Simulation summary

Calculations on rhombohedral AuFeSe2 in R3m with revPBE yield a density of states within about 0.2 eV of the Fermi level of 1.038 states/eV per atom, a mean Fermi velocity of 1.987 10⁵ m/s, a spin polarisation near the Fermi level of -47.50 % and a largest spin moment on one atom of 3.209 μB.

Calculations on B2 NiZn with LAK yield a density of states within about 0.2 eV of the Fermi level of 0.587 states/eV per atom and an energy relative to the P4/mmm structure of 12.96 meV/atom.